formula  functional  remark  ΔE_r (each adsorbed species calculated separately) [eV]
reaction C2H2* → 2 CH* on Si-terminated C49-TiSi2(021) (axes a < c < b)  optB88-vdW//rev-vdW-DF2  not checked against measurements  -0.75